Calculated properties

Compound  Symmetry  System  Method  Remark  Result
tetragonal iridium oxide  No. 136  interstitial Cl diffusion, at rest Cl takes a site of O and pushes that atom out  RPBE on rescaled r²SCAN geometries  not checked against measurements; an unconverged hop may be higher; a lower path may have been missed; reaching this path from the most stable site may cost more  migration energy Em along [001] excluding zero-point energy 0.72 eV; migration energy Em along [001] including r2SCAN ZPE 0.69 eV
hexagonal rhenium  No. 194  interstitial F diffusion  r2SCAN  not checked against measurements; reaching this path from the most stable site may cost more  migration energy Em along [001] excluding zero-point energy 0.95 eV; zero-point-corrected activation energy for migration in the [001] direction 0.93 eV
orthorhombic titanium disilicide  No. 63  interstitial He diffusion  PBEsol on rescaled r²SCAN geometries  not checked against measurements; reaching this path from the most stable site may cost more  migration energy Em along [001] excluding zero-point energy 0.89 eV; migration energy Em along [001] including r2SCAN ZPE 0.83 eV
hexagonal pentatitanium trisilicide  No. 193  interstitial N diffusion  r2SCAN  not checked against measurements  migration energy Em along [001] excluding zero-point energy 3.15 eV; zero-point-corrected activation energy for migration in the [001] direction 3.14 eV